We ran HISS on Zr<sub>2</sub>Hf<sub>3</sub>CN<sub>4</sub> [#107] and found that its density of states within about 0.2 eV of the Fermi level is 0.229 states/eV per atom.